With r²SCAN, we obtain for S8SnTi4 [R-3m, No. 166] a C11 of 123 GPa, a C12 of 14.5 GPa, a C13 of 17.1 GPa, a C33 of 54.0 GPa, a C44 of 24.4 GPa and a C14 of -8.0 GPa.
Calculations on Sc2HfS4 [Cmmm] with r²SCAN yield a C11 of 131 GPa, a C12 of 31.8 GPa, a C13 of 58.2 GPa, a C22 of 189 GPa, a C23 of 21.1 GPa and a C33 of 175 GPa.
With r²SCAN, we obtain for Au2La3Rh7 [R-3m, No. 166] a C11 of 229 GPa, a C12 of 130 GPa, a C13 of 98.4 GPa, a C33 of 254 GPa, a C44 of 38.0 GPa and a C14 of 13.9 GPa.
With r2SCAN+rVV10, we obtain for GaAlSbAs [R3m] a C11 of 115 GPa, a C12 of 36.0 GPa, a C13 of 32.5 GPa, a C33 of 132 GPa, a C44 of 33.2 GPa and a C14 of -10.1 GPa.
With r2SCAN+U, we obtain for AsCa2NiO6 [P21/m, No. 11] a C11 of 263 GPa, a C12 of 112 GPa, a C13 of 106 GPa, a C22 of 289 GPa, a C23 of 89.6 GPa and a C33 of 239 GPa.
Calculations on CaCrO7P2 [P-1, No. 2] with r2SCAN+U yield a C24 of 9.3 GPa, a C25 of 0.0 GPa, a C26 of 21.0 GPa, a C34 of 3.6 GPa, a C35 of -16.8 GPa and a C36 of -8.2 GPa.
With r2SCAN+U, we obtain for BaCo4InO7 [P1, No. 1] a C45 of 4.1 GPa, a C46 of -0.2 GPa and a C56 of -0.1 GPa.
Calculations on InMg2 [Immm, No. 71] with r²SCAN yield a C11 of 72.4 GPa, a C12 of 27.8 GPa, a C13 of 32.9 GPa, a C22 of 84.9 GPa, a C23 of 27.4 GPa and a C33 of 77.3 GPa.